Simulation summary

Compound	Symmetry	System	Theory	Remark	Result
ScRhAs	#189	-	r2SCAN+SOC	doubtful: it includes the strain energy of another functional's geometry	formation energy -1.23 eV/atom
K2Te5	#12	Cu_i (q = 0), supercell size: 28 atoms	r2SCAN	-	largest shift of a host atom 0.238 Å